Calculations on a (100)-oriented tetragonal Ag1 Ba1 Bi1 surface (P4/nmm, No. 129) (10.0 Å slab) with r²SCAN+D3(BJ)-ATM yield an electron affinity of 2.79 eV.
With r2SCAN, we obtain for a (010)-oriented triclinic Br3 Cs1 In1 surface (P-1, No. 2) (15.0 Å slab) an electron affinity of 2.80 eV.
Calculations on a 2D sheet of rhombohedral As2 S1 Se2 (R-3m, No. 166) (number of layers: 1) with TM yield an electron affinity of 4.38 eV.
With HISS, we obtain for a (11-20)-oriented trigonal Co1 O6 Se1 Sr1 surface (P312, No. 149) (4.9 Å slab) (remark: doubtful: this k-mesh is coarse for a metal) an electron affinity of 4.95 eV.
Calculations on a (11-20)-oriented trigonal ordered Cd0.25Zn0.75S0.5Te0.5 surface (P3m1, No. 156) (6.2 Å slab) with HISS+SOC yield an electron affinity of 3.26 eV.
With HSE06, we obtain for a 2D sheet of monoclinic Ca1 I3 Tl1 (P2_1/m, No. 11) (2 monolayers) an electron affinity of 2.39 eV.
With r²SCAN+rVV10, we obtain for a (10-10)-oriented trigonal Cr1 I6 Li1 Rb2 surface (P-3m1, No. 164) (20.5 Å slab) an electron affinity of 4.10 eV.
Calculations on the (100) surface of Sr2CuCrO3S (P4/nmm) (7.7 Å film) with r²SCAN+rVV10 yield an electron affinity of 2.14 eV.